CrMoO4 (No. 109) was studied in the RPA on the spins' coupling (on r²SCAN+U's orbitals) (remark: too small to rank the orders), where its RPA energy difference ΔE = E(AFM) − E(FM) equals 1 meV per magnetic atom.